## B2 RhSc (space group Pm-3m, no. 221)
r²SCAN results
plasma frequency: 4.55 eV
rms Fermi velocity: 6.99 ×10⁵ m/s
resistivity times mean free path: 17.4 ×10⁻¹⁶ Ω m²